Computed values

Within DFT-r2SCAN, the (10-10) surface of Nb2CuAl3 (space group P63/mmc) (13.3 Å film) is found to have a surface energy per unit area of 2.25 J m-2.

Within DFT-HSE06, the (100) facet of orthorhombic Zn2NBr (space group Pna21, No. 33) (slab thickness = 12.4 Å) (remark: doubtful: it includes the strain energy of another functional's geometry) is found to have a surface energy per unit area of 0.64 J m-2.

Within HSE06+D3, a freestanding sheet of orthorhombic SiTe (space group Cmc21, No. 36) (2-layer) is found to have a conduction band minimum below the vacuum level of 3.73 eV.

The (110) facet of orthorhombic CdGaNO (space group Pca21, No. 29) (slab thickness = 8.9 Å) was studied in HISS (remark: doubtful: it includes the strain energy of another functional's geometry), where its surface energy per unit area equals 1.60 J m-2.

The (11-20) facet of rhombohedral Ga5PAs3Sb (space group R3m, No. 160) (slab thickness = 6.1 Å) was studied in GAM, where its VBM depth below vacuum equals 4.95 eV.

Within HISS, the (100) facet of tetragonal HfCoSi (space group P4/nmm, No. 129) (slab thickness = 11.1 Å) (remark: doubtful: it includes the strain energy of another functional's geometry) is found to have a surface energy per unit area of 2.83 J m-2.

I substituting for Se in Mo2S2SeTe (space group P-6m2) (1 in 6) was studied in r2SCAN+rVV10, where its computed gap between the highest occupied and lowest unoccupied levels equals 0.000 eV.

As replacing S (As(S)) in tetragonal HfS2 (space group I41/amd, No. 141) (1 out of 16) was studied in DFT-PBEsol, where its lattice parameter a equals 7.181 Å, its c equals 10.28 Å, its average distance from the impurity site to the 3 nearest atoms equals 2.682 Å and its atomic volume change ΔΩ/Ω0 equals -0.473 %.

Within DFT-HSE06, neutral antisite Si on the Ge sublattice (Si(Ge)) (site 2 of 2) in orthorhombic Si4CGe3 (space group Pmm2, No. 25) (32-site supercell) is found to have a computed gap between the highest occupied and lowest unoccupied levels of 0.000 eV.

A neutral Zn-on-Ag antisite in Au4AgZn2Al (space group R-3m) (32-atom cell, from the pure elements) was studied in DFT-HSE06 (remark: doubtful: it includes the strain energy of another functional's geometry), where its energy of formation equals -0.34 eV.

Within DFT-r2SCAN, La replacing Sc (La(Sc)) in tetragonal Sc4TiN4 (space group I4/m, No. 87) (1 out of 16) (remark: doubtful) is found to have a substitution energy E_sub of 3.02 eV.

The (110) surface of Ga2PBi (space group I-42d) (10.4 Å film) was studied in DFT-PBEsol, where its conduction band minimum below the vacuum level equals 4.16 eV.